Calculated properties

HSE06 + one-dimensional multiphonon theory gives a Sb_{La} center in hexagonal lanthanum sesquioxide [No. 164] (spin magnetic moments of 0 and 1 μB in charge states +2 and +1, respectively, metastable in charge state +2) (remark: one charge is never the lowest (negative U); the host also self-traps holes; depends on where the coupling is taken; such values missed their lab check badly, and real capture can be far faster) a direct non-radiative multiphonon capture cross-section for holes at room temperature, defect initially in charge state +1 of 9.2e-17 cm², a direct non-radiative multiphonon capture cross-section for holes at 150 K, defect initially in charge state +1 of 1.5e-17 cm², a direct non-radiative multiphonon capture cross-section for holes at 450 K, defect initially in charge state +1 of 2.5e-16 cm², a direct multiphonon rate coefficient for hole capture at room temperature into the defect with initial charge q = +1 of 7.1e-10 cm³/s and an Ea(σp) near 300 K, q = +1 before capture of 0.07 eV. HSE06 + one-dimensional multiphonon theory predicts that the Si_{C}-F_{i} associate in 4H-carborundum (C_h site, net magnetic moment 1 μB when the charge is 0 and 0 μB when it is -1) (remark: one charge is never the lowest (negative U); from an extrapolated curve; other routes probably dominate; near or past the s-wave limit, so it only shows fast capture; such values missed their lab check badly, and real capture can be far faster) has a direct non-radiative multiphonon capture cross-section for holes at room temperature, defect initially in charge state -1 of 8.7e-15 cm², a direct non-radiative multiphonon capture cross-section for holes at 150 K, defect initially in charge state -1 of 1.2e-14 cm², a direct non-radiative multiphonon capture cross-section for holes at 450 K, defect initially in charge state -1 of 9.8e-15 cm², a direct multiphonon rate coefficient for hole capture at room temperature into the defect with initial charge q = -1 of 7.9e-08 cm³/s and an Ea(σp) near 300 K, q = -1 before capture of 0.00 eV.